Calculated properties

r²SCAN predicts that the Sr-Mg-Sn compound SrMg6Sn2 in P4/mmm has an absorptive part of the interband relative permittivity at 3 eV of 10 and an absorptive part of the interband relative permittivity at 5 eV of 2.5.

r2SCAN + spin-orbit coupling gives Na4GeS4 in P-421c a valence-band spin splitting of 0.00 meV and a conduction-band spin splitting of 0.00 meV.

r2SCAN shifted to the HSE06 gap predicts that NaCuNpSe3 (sodium copper neptunium selenide) in Cmcm has a calculated blueshift of the absorption onset from the bandgap of 0.14 eV, a direct absorption onset at α = 10 μm⁻¹ of 2.18 eV, an optical absorption coefficient for vertical transitions at a wavelength of 589 nm of 6.0 per μm and an ideal solar cell efficiency for a 0.5 μm thick absorber with direct absorption only of 23.1 %.

HSE predicts that double perovskite NbLuBa2O6 has a calculated electronic band gap of 4.53 eV.

r²SCAN predicts that Re3As7 (rhenium arsenide) in Im-3m has a CIE L* of 77, an a* value of 0.00, a b* coordinate in CIELAB colour space of -3 and a C* (CIELAB color) of 3.

r²SCAN gives barium dicarbide in C2/c an energy offset between the first and second valence bands of 0.04 eV.

r²SCAN predicts that HfMn2Si2 (hafnium manganese silicide) in I4/mmm has an absorptive part ε2 of the interband dielectric function averaged from 800 to 2500 nm of 28.

r²SCAN gives the Ag-Au-Zn compound Ag2AuZn3 in Fmmm an Ag 4d projected DOS at the Fermi level (states/eV per Ag atom) of 0.037, an Au 5d projected DOS at the Fermi level (states/eV per Au atom) of 0.047 and a Zn 3d projected DOS at the Fermi level (states/eV per Zn atom) of 0.004.

r2SCAN+rVV10 predicts that C12H16Cl4N2O6Pd in P-1 has a 2p-projected electron count per N site in the occupied bands of 2.9, a normalized first moment of the occupied N 2p projected density of states about the VBM of -6.77 eV, a 1s-projected electron count per H site in the occupied bands of 0.5, a normalized first moment of the occupied H 1s projected density of states about the VBM of -6.97 eV, a 4d-projected electron count per Pd site in the occupied bands of 8.8 and a normalized first moment of the occupied Pd 4d projected density of states about the VBM of -1.39 eV.

r²SCAN gives ErNiB4 (erbium nickel boride) in I4/mmm a 11 component of the elastic stiffness tensor in Voigt notation of 411 GPa, a 12 component of the elastic stiffness tensor in Voigt notation of 114 GPa, a 13 component of the elastic stiffness tensor in Voigt notation of 63.7 GPa, a 33 component of the elastic stiffness tensor in Voigt notation of 505 GPa, a 44 component of the elastic stiffness tensor in Voigt notation of 122 GPa and a 66 component of the elastic stiffness tensor in Voigt notation of 142 GPa.

r²SCAN predicts that Sc4GeTe3 in I4/mmm has a 5s-projected electron count per Te site in the occupied bands of 1.7, an occupied Te 5s band center relative to the Fermi level of -12.77 eV, a 5p-projected electron count per Te site in the occupied bands of 4.7 and an occupied Te 5p band center relative to the Fermi level of -4.42 eV.

r2SCAN+rVV10 predicts that Y2PdTe (yttrium palladium telluride) in R-3m has an average Bader volume of Y of 16.6 Å³, an average Bader volume of Pd of 33.7 Å³ and an average Bader volume of Te of 40.0 Å³.

r2SCAN+rVV10 predicts that ZnAl2Br8 (zinc aluminum bromide) in C2/m has a Vzz(Zn) of 3.17 ×10²¹ V/m², an EFG asymmetry (Zn) of 0.03, an absolute value of the nuclear quadrupole coupling constant of zinc of 9.35 MHz, a highest NQR transition frequency for Zn of 2.81 MHz, a Vzz(Al) of -1.41 ×10²¹ V/m² and an EFG asymmetry (Al) of 0.78.

r²SCAN predicts that HfMn3P2 in C2/m has a Hf 5d projected DOS at the Fermi level (states/eV per Hf atom) of 0.44, a Mn 3d projected DOS at the Fermi level (states/eV per Mn atom) of 0.58 and a P 3p projected DOS at the Fermi level (states/eV per P atom) of 0.11.

HSE gives Al2TeS4 in I4/m a calculated electronic band gap of 2.58 eV.

r²SCAN predicts that La2ScIn in P4/mmm has a spectral width of the hyperbolic regime of 0.00 eV and an absorptive part ε2 of the interband dielectric function averaged from 800 to 2500 nm of 45.